crystal, space group, system, theory, remark, result, measured
beta-tin silicon, -, "(1 1 0)-oriented surface, film thickness 16.9 Å", PET-OMat-S (machine-learned potential), -, surface energy 1.1 J/m², "Si (Fd-3m): surface energy 1.81 J/m² (single crystal, (110) face, double cantilever beam)"
Fe₃Co₂Ni, Cmmm, "(1 0 0)-oriented surface, film thickness 5.7 Å", GGA-PBEsol, -, net magnetic moment 2.1 μB per atom, -
L12 PtNi3, Pm-3m, "Ag substituting for Pt, 25% Ag", r²SCAN, -, density of states within about 0.4 eV of the Fermi level 1.131 states/eV per atom; spin polarisation near the Fermi level -72.00 %; net spin moment of the cell 10.52 μB; largest spin moment on one atom 0.852 μB, -
YAgAu₃In, R3m, -, GGA-PBE, -, density of states within about 0.4 eV of the Fermi level 0.197 states/eV per atom, -
CaF2-type nickel disilicide, -, "(1 1 1)-oriented surface, film thickness 9.4 Å", r²SCAN, -, theoretical band gap 0.0 eV, -
SiC (silicon carbide), P6̄m2, "(112̄0)-oriented surface, film thickness 10.8 Å", vdW-DF, doubtful: it includes the strain energy of another functional's geometry, surface energy 1.9 J/m², "SiC (hexagonal, P63mc): mean surface energy 3 J/m²"
CuAu-ordered InGaSb2, P-4m2, "Ru substituting for Ga, 1 in 8", HSE, -, theoretical gap between filled and empty levels 0.000 eV; net spin moment of the cell 0.998 μB; largest spin moment on one atom 0.045 μB, -
antifluorite diiridium phosphide, -, "As_P defect, 1/8 substitution", rSCAN, doubtful: it includes the strain energy of another functional's geometry, substitution energy 1.3 eV, -
gamma-nickel, -, "(0 0 1)-oriented surface, film thickness 8.7 Å", GGA-PBEsol, doubtful, net magnetic moment 0.6 μB per atom, -
BaS (barium sulphide), P6₃/mmc, "(112̄0)-oriented surface, film thickness 10.9 Å", r²SCAN, -, mean distance to the nearest neighbour 3.093 Å; distance between the film's outermost nuclei 8.516 Å; shortest distance between two atoms 3.019 Å, -
KYS₂, R3̄m, -, HSE, -, theoretical smallest direct gap 4.097 eV, -
InAl₂P₂As, P3m1, "(112̄0)-oriented surface, film thickness 6.0 Å", HSE06@PBE, -, theoretical band gap 1.1 eV, -